Calculated properties

The (100) surface of PbS in Pnma was studied in r²SCAN+rVV10, where its ionization energy equals 4.7 eV. In the lab, PbS (Fm-3m) shows an ionisation energy of 5 eV (photoemission threshold).
Within HSE06, Na6MgScAl3SnO12 in C2 is found to have a theoretical band gap with spin-orbit coupling of 5.60 eV.
Within r2SCAN, As2CsGe6La3Ni8 in P4/mmm, No. 123 is found to have a net moment of 0.0 μB/atom.
Cs8I6Pd(100) in P4/mmm, No. 123 was studied in r²SCAN+rVV10, where its surface energy equals 0.2 J/m2.
A neutral Ga vacancy defect in F8Ga3 in I4/mmm, No. 139 was studied in r2SCAN, where its change of the net moment by a vacancy equals 1 μB.
Within r2SCAN, Ni2P4Sr(211) in I4/mmm, No. 139 (non-spin-polarized) is found to have a surface energy of 0.7 J/m2.
N2NiO6(101) in P-1, No. 2 was studied in r²SCAN+U+rVV10, where its surface energy equals 0.3 J/m2.
Within HSE06, CaHfO8P2 in C2/m, No. 12 is found to have an energy of formation of -2.9 eV/atom.
Within r2SCAN, NaCaCuSiC6 in P3m1 is found to have a density of 2.74 g/cm³, an energy above competing phases of 21 meV/atom, a cohesive energy of 5.86 eV/atom and a states at Fermi level of 0.34 per eV per atom.
O8SnTi3 in P2, No. 3 was studied in G0W0 with the Bethe-Salpeter equation (from r²SCAN) (remark: estimated for the indirect exciton, with the direct one at 3.94 eV), where its theoretical optical gap by G0W0 and the Bethe-Salpeter equation equals 3.73 eV.
Within G₀W₀@r²SCAN (with r²SCAN's spin-orbit coupling added), I4KTl in I4mm, No. 107 is found to have a theoretical least direct gap by G0W0 with spin-orbit coupling of 2.58 eV and a theoretical excess of the least direct gap over the band gap by G0W0 with spin-orbit coupling of 0.02 eV.
Ag2GeHgSSe3 in Cm, No. 8 was studied in HSE06, where its complexity factor of the holes in HSE06 equals 1.2, its hole mass in HSE06, in the lightest direction equals 0.28 mₑ, its hole mass in HSE06, in the heaviest direction equals 2.51 mₑ, its least vertical distance from the holes' band to the next, near its edge, in HSE06 equals 0.05 eV, its assured complexity factor of the holes in HSE06 equals 1.2 and its assured density-of-states mass of the holes in HSE06 equals 0.63 mₑ.
orthorhombic perovskite GaLaO3(120) was studied in r2SCAN, where its surface energy equals 1.3 J/m2.
Within HSE06, Cs8O12Pb7Sn in Pm, No. 6 is found to have an energy of formation of -1.2 eV/atom.
La3GaC in Pnma was studied in r2SCAN, where its density equals 6.02 g/cm³, its cohesive energy equals 4.86 eV/atom and its states at Fermi level equals 0.173 per eV per atom.
CPaSi2V2 in P4/mmm, No. 123 was studied in PBEsol, where its volume equals 14 Å³/atom.